According to LDA, a (100)-oriented surface of SrAl4 (space group I4/mmm) (11.0 Å slab) has a DOS within ~0.2 eV of EF of 0.408 states/eV per atom.

At the GGA-PBEsol level, a (110)-oriented surface of ordered Sn0.5Si0.5O2 (space group C222_1) (10.2 Å slab) shows an E_surf of 0.46 J m-2.